Q: What does r2SCAN meta-GGA give for a neutral La-on-Al antisite defect (5-fold site) in orthorhombic Al3ZnAg4La2 (C222) (vs. pure elements, 30 atoms/cell)?
A: The formation enthalpy is 1.34 eV.

Q: What does r2SCAN meta-GGA give for a neutral Pt-on-Y antisite defect in orthorhombic PtRhY (Imma) (vs. pure elements, 36 atoms/cell)?
A: The formation enthalpy is 1.38 eV.

Q: What does mBEEF give for a neutral Ag vacancy (site 2 of 3) in tetragonal AlAg5 (P4/mmm) (24-site supercell, μ_Ag at the Ag-rich limit) (remark: doubtful: it includes the strain energy of another functional's geometry)?
A: The formation enthalpy is 0.79 eV.

Q: What does HSE06 hybrid DFT give for a neutral Sn-on-Au antisite defect in hexagonal Sn3AuNa2 (P63/mmc) (vs. pure elements, 24 atoms/cell) (remark: doubtful: it includes the strain energy of another functional's geometry)?
A: The formation enthalpy is 1.33 eV.

Q: What does r2SCAN meta-GGA give for a neutral Ga vacancy in tetragonal AlGa2LaMg (I-4m2) (vs. pure elements, 25 atoms/cell)?
A: The formation enthalpy is 1.04 eV.

Q: What does r2SCAN+rVV10 give for a neutral Sn-on-Cd antisite defect (site 2 of 2) in tetragonal SnCd3Se4 (P4/mmm) (vs. pure elements, 32 atoms/cell) (remark: doubtful: it includes the strain energy of another functional's geometry)?
A: The formation enthalpy is 0.49 eV.

Q: What does r2SCAN+rVV10 give for a neutral Fe-on-Nb antisite defect (12-fold site) in tetragonal Fe4Nb5Si4 (I4/m) (vs. pure elements, 26 atoms/cell) (remark: doubtful: the cells may be in different spin or electronic states, so their differences needn't come from the stated change)?
A: The formation enthalpy is -0.56 eV.

Q: What does DFT-LDA give for a neutral In vacancy in tetragonal InAgMg2Ba (I4mm) (vs. pure elements, 45 atoms/cell) (remark: doubtful: it includes the strain energy of another functional's geometry)?
A: The formation enthalpy is 1.24 eV.

Task: estimate the DFT (PBEsol) result for a neutral Zn vacancy (site 1 of 2) in rhombohedral Zn2CdMg3S6 (R3m) (vs. pure elements, 48 atoms/cell).
Answer: formation enthalpy 4.36 eV

Q: What does MS-PBEl give for a neutral Si-on-C antisite defect (site 2 of 2) in monoclinic GeSi11C2 (Cm) (vs. pure elements, 28 atoms/cell) (remark: doubtful: it includes the strain energy of another functional's geometry)?
A: The formation enthalpy is -0.93 eV.

Task: estimate the MACE-MPA-0 (machine-learned potential) result for a neutral Ta-on-Ni antisite defect in tetragonal Al5Ni2TaTi2 (P4/mbm) (vs. pure elements, 40 atoms/cell).
Answer: formation enthalpy 2.47 eV

Task: estimate the MACE-MPA-0 (machine-learned potential) result for a neutral S vacancy (next to 2 Cd and 2 Zn) in rhombohedral ZnCd2S2Se (R3) (vs. pure elements, 48 atoms/cell).
Answer: formation enthalpy 2.51 eV

Task: estimate the vdW-DF result for a neutral Ge-on-Mn antisite defect in wurtzstannite MnCu2GeS4 (vs. pure elements, 32 atoms/cell) (remark: doubtful: it includes the strain energy of another functional's geometry).
Answer: formation enthalpy 2.01 eV

Task: estimate the DFT (PBEsol) result for a neutral N vacancy (next to 1 Ge) in Sn3GeSi2N8 (R3m) (28-atom cell, from the pure elements).
Answer: formation enthalpy 1.66 eV

Q: What does r2SCAN meta-GGA give for neutral Cm replacing Cd in rhombohedral Cm3CdO4 (R-3m) (vs. pure elements, 32 atoms/cell) (remark: doubtful: it includes the strain energy of another functional's geometry)?
A: The formation enthalpy is -3.72 eV.

Task: estimate the r2SCAN+SOC result for a neutral Sn vacancy in orthorhombic SnZnNbTi (Pmmm) (vs. pure elements, 32 atoms/cell).
Answer: formation enthalpy 2.82 eV

Q: What does r2SCAN meta-GGA give for a neutral Ta vacancy in cubic FeTa (Pm-3m) (32-site supercell, μ_Ta at the Ta-rich limit)?
A: The formation enthalpy is 3.81 eV.

Task: estimate the HSE06 hybrid DFT result for a neutral Hf vacancy (site 5 of 5) in trigonal ZrHf5C3N3 (P3m1) (vs. pure elements, 36 atoms/cell) (remark: doubtful: it includes the strain energy of another functional's geometry).
Answer: formation enthalpy 2.90 eV

Task: estimate the DFT-LDA result for a neutral I vacancy (5-fold site) in vacancy-ordered double perovskite rubidium hexaiodotellurate (P4/mnc) (vs. pure elements, 36 atoms/cell) (remark: doubtful: it includes the strain energy of another functional's geometry).
Answer: formation enthalpy 1.63 eV

Q: What does vdW-DF2 give for a neutral Ni vacancy (next to 3 In, 5 Ni and 3 Sn) in hexagonal SnIn2Ni6Sb (P-6m2) (vs. pure elements, 30 atoms/cell)?
A: The formation enthalpy is 0.30 eV.

Q: What does OFR2 give for a neutral Sb self-interstitial in trigonal PtLaSbO6 (P312) (vs. pure elements, 54 atoms/cell) (remark: doubtful: it includes the strain energy of another functional's geometry)?
A: The formation enthalpy is 2.37 eV.

Task: estimate the HSE06 hybrid DFT result for a neutral H interstitial in trigonal RhZr6Sb2 (P31m) (vs. pure elements, 27 atoms/cell) (remark: doubtful: it includes the strain energy of another functional's geometry).
Answer: formation enthalpy -0.66 eV

Task: estimate the HSE06 hybrid DFT result for a neutral Zr vacancy in Zr3Ti3GaSb2 (P-62m) (27-atom cell, from the pure elements) (remark: doubtful: it includes the strain energy of another functional's geometry).
Answer: formation enthalpy 3.57 eV

Q: What does HSE06 hybrid DFT give for a neutral N vacancy (site 1 of 8) in monoclinic Ga3In3Sc2N8 (Cm) (vs. pure elements, 32 atoms/cell) (remark: doubtful: it includes the strain energy of another functional's geometry)?
A: The formation enthalpy is 2.59 eV.

Q: What does r2SCAN meta-GGA give for a neutral Ir vacancy in tetragonal Al8Cu2IrRu (P422) (vs. pure elements, 48 atoms/cell)?
A: The formation enthalpy is 2.59 eV.

Task: estimate the SG4 result for a neutral Ag vacancy (site 1 of 4) in monoclinic Al3Ag5 (Cm) (32-site supercell, μ_Ag at the Ag-rich limit) (remark: doubtful: it includes the strain energy of another functional's geometry).
Answer: formation enthalpy 0.91 eV

Task: estimate the r2SCAN+D3(BJ) result for a neutral O vacancy in cubic NbCu6O8 (Fm-3m) (vs. pure elements, 30 atoms/cell) (remark: doubtful: it includes the strain energy of another functional's geometry).
Answer: formation enthalpy 1.44 eV

Q: What does MACE-MPA-0 (machine-learned potential) give for a neutral Li interstitial in orthorhombic Ni4Zr3Sb2As2 (Fmm2) (vs. pure elements, 33 atoms/cell)?
A: The formation enthalpy is -1.38 eV.

Q: What does r2SCAN meta-GGA give for a neutral Mo-on-Rh antisite defect in cubic RhMoZr2 (Fm-3m) (vs. pure elements, 32 atoms/cell)?
A: The formation enthalpy is 2.33 eV.

Q: What does rVV10 give for a neutral Zr vacancy in ZrMoSeTe3 (P3m1) (24-atom cell, from the pure elements)?
A: The formation enthalpy is 3.54 eV.

Task: estimate the DFT (PBEsol) result for a neutral K self-interstitial in orthorhombic CuK2Br3 (Pnma) (vs. pure elements, 48 atoms/cell) (remark: doubtful).
Answer: formation enthalpy 1.02 eV

Task: estimate the LAK result for a neutral As-on-Sb antisite defect in tetragonal Al4P2AsSb (I-4) (vs. pure elements, 40 atoms/cell) (remark: doubtful: it includes the strain energy of another functional's geometry).
Answer: formation enthalpy -1.05 eV